formula, space group, case, theory, result, lab value
ScMgAl intermetallic, Imma, -, r2SCAN, intrinsic resistivity at 300 K 22 μΩ·cm, -
SnPbGe2 (tin lead germanide), Pmc2_1, -1.6% biaxial strain in the (001) plane, r2SCAN+rVV10, atomic volume 29 Å³ per atom, -
AlGaTe3 (aluminum gallium telluride), Cc, +2% biaxial strain in the (100) plane, HSE06, calculated direct band gap 1.384 eV; total energy per atom referenced to zero strain 4.034 meV atom⁻¹; mean in-plane normal stress in the tension-positive convention 0.934 GPa, -
V6CN5, Amm2, -, r2SCAN, atomic volume 9 Å³ per atom, -
CaLaInSn intermetallic, F-43m, -, r2SCAN, wavenumber of the lowest-lying optical phonon at the Brillouin zone centre (negative if imaginary) 102.2 cm⁻¹, -
copper aluminium diselenide (CuAlSe2), P4_2/m, +1.5% biaxial strain in the (001) plane, HSE06, calculated direct band gap 4.072 eV; total energy per atom referenced to zero strain 0.467 meV atom⁻¹; mean in-plane normal stress in the tension-positive convention 0.166 GPa, "unstrained CuAlSe2 (chalcopyrite, I-42d): band gap 2.7 eV (298 K)"
Cd4SSe2Te, Amm2, -, LDA, B_0 54 GPa, -
MgZnSn intermetallic, F-43m, -, r2SCAN+SOC, atomic volume 22 Å³ per atom, -